Computed values

trigonal barium strontium antimonide BaSr2Sb2 [P-3m1] by r2SCAN+rVV10 → electron DOS mass mde 1.4 mₑ, electron effective density of states (Nc) at 300 K 4.1e+19 cm⁻³, energy separation to the next conduction band 1.01 eV, hole effective mass mh* 0.86 mₑ, hole density-of-states effective mass 1.5 mₑ, effective density of states at the valence band edge at 300 K 4.6e+19 cm⁻³
rhombohedral manganese oxide MnO2 [R-3m] by r2SCAN+U+rVV10 → electron DOS mass mde 2.0 mₑ, electron effective density of states (Nc) at 300 K 7.3e+19 cm⁻³, energy separation to the next conduction band of the same spin 1.07 eV, energy of the opposite-spin conduction band minimum above the CBM 0.63 eV, hole effective mass mh* 3.8 mₑ, hole density-of-states effective mass 13 mₑ